Calculated properties

Crystal	Case	Method	Remark	Result
a 2-atom W cluster on bare RuO2(110)	lowest form found, including any reaction with the surface	PBEsol	the same calculation in r2SCAN+rVV10 missed its lab check; it reacts with the surface, and a lower structure may well be missing; the slab's magnetism may be an artefact	Eb/n relative to isolated adatoms (positive = attractive) -0.70 eV; energy per atom relative to the bulk metal -0.33 eV; binding energy per atom relative to free atoms (positive = bound) 9.47 eV
a 2-atom Ir cluster on W(110), with half a layer of O in threefold hollows (2×1)	lowest form found, including any reaction with the surface	RPBE	the same calculation in r2SCAN+rVV10 missed its lab check; it reacts with the surface, and a lower structure may well be missing	Eb/n relative to isolated adatoms (positive = attractive) -0.03 eV; energy per atom relative to the bulk metal 1.18 eV; binding energy per atom relative to free atoms (positive = bound) 5.35 eV
a 3-atom In cluster on α-cristobalite SiO2(101) with 4.9 single silanols per nm²	lowest form found, unreacted with the surface	PBEsol	the same calculation in r2SCAN+rVV10 missed its lab check	Eb/n relative to isolated adatoms (positive = attractive) 0.66 eV; reaction energy for cluster(N) → cluster(N−1) + isolated adatom, all adsorbed 1.18 eV; binding energy per atom relative to free atoms (positive = bound) 1.26 eV
Ru(0001)-supported Zn6 cluster	lowest form found, unreacted with the surface	r2SCAN+rVV10	this method missed its lab check; a larger cell may hold a lower, longer shape; the program warned about an electronic state	Eb/n relative to isolated adatoms (positive = attractive) 0.16 eV; reaction energy for cluster(N) → cluster(N−1) + isolated adatom, all adsorbed 0.37 eV
a 4-atom Cu cluster on a free monolayer of MoS2, with one top S in 16 missing	lowest form found, unreacted with the surface	r2SCAN+rVV10	this method missed its lab check; each separated part has a vacancy of its own	Eb/n relative to isolated adatoms (positive = attractive) -0.20 eV; reaction energy for cluster(N) → cluster(N−1) + isolated adatom, all adsorbed 0.06 eV; energy to split into supported clusters of 2 and 2 atoms 0.71 eV
silver cluster (n = 2) on a monolayer WSe₂ support	lowest form found, unreacted with the surface	HSE06+D3(BJ)//r2SCAN+rVV10	the same calculation in r2SCAN+rVV10 missed its lab check	Eb/n relative to isolated adatoms (positive = attractive) 0.56 eV; reaction energy for cluster(N) → cluster(N−1) + isolated adatom, all adsorbed 1.11 eV; binding energy per atom relative to free atoms (positive = bound) 1.32 eV
a 6-atom In cluster on bare α-Al2O3(0001)	lowest form found, unreacted with the surface	HSE06+D3(BJ)//r2SCAN+rVV10	the same calculation in r2SCAN+rVV10 missed its lab check; the flat form isn't level	Eb/n relative to isolated adatoms (positive = attractive) 0.57 eV; binding energy per atom relative to free atoms (positive = bound) 2.31 eV; energy to split into supported clusters of 4 and 2 atoms 0.68 eV
6-atom titanium cluster supported on bare β-Mo₂N(001)	lowest form found, unreacted with the surface	r2SCAN+rVV10	this method missed its lab check; rests on an intact structure that is metastable against reacting with the surface; the slab's magnetism may be an artefact	Eb/n relative to isolated adatoms (positive = attractive) 0.76 eV; reaction energy for cluster(N) → cluster(N−1) + isolated adatom, all adsorbed 1.18 eV; energy per atom relative to the bulk metal 0.03 eV; binding energy per atom relative to free atoms (positive = bound) 4.85 eV; energy to split into supported clusters of 4 and 2 atoms 1.08 eV; energy to split into supported clusters of 3 and 3 atoms 1.36 eV
a 3-atom Mo cluster on bare bixbyite In2O3(111)	lowest form found, including any reaction with the surface	rev-vdW-DF2	the same calculation in r2SCAN+rVV10 missed its lab check; it reacts with the surface, and a lower structure may well be missing	Eb/n relative to isolated adatoms (positive = attractive) -0.31 eV; energy per atom relative to the bulk metal 0.78 eV; binding energy per atom relative to free atoms (positive = bound) 5.98 eV
Pt(111)-supported Au6 cluster	lowest form found, unreacted with the surface	RPBE	the same calculation in r2SCAN+rVV10 missed its lab check; a larger cell may hold a lower, longer shape	Eb/n relative to isolated adatoms (positive = attractive) 0.14 eV; reaction energy for cluster(N) → cluster(N−1) + isolated adatom, all adsorbed 0.26 eV; energy per atom relative to the bulk metal 0.00 eV; binding energy per atom relative to free atoms (positive = bound) 2.45 eV; energy to split into supported clusters of 4 and 2 atoms 0.43 eV; energy to split into supported clusters of 3 and 3 atoms 0.47 eV
Pt_4 on TiN(111) with the next N plane completely substituted by O	lowest form found, unreacted with the surface	PBEsol	the same calculation in r2SCAN+rVV10 missed its lab check; a larger cell may hold a lower, longer shape; rests on an intact structure that is metastable against reacting with the surface; an idealized termination	Eb/n relative to isolated adatoms (positive = attractive) 1.85 eV; reaction energy for cluster(N) → cluster(N−1) + isolated adatom, all adsorbed 2.53 eV; energy per atom relative to the bulk metal 2.53 eV; energy to split into supported clusters of 2 and 2 atoms 3.98 eV
Ru2 cluster adsorbed on clean TaC(100)	lowest form found, unreacted with the surface	r2SCAN+rVV10	this method missed its lab check	Eb/n relative to isolated adatoms (positive = attractive) 0.51 eV; reaction energy for cluster(N) → cluster(N−1) + isolated adatom, all adsorbed 1.02 eV; energy per atom relative to the bulk metal 1.55 eV; binding energy per atom relative to free atoms (positive = bound) 5.12 eV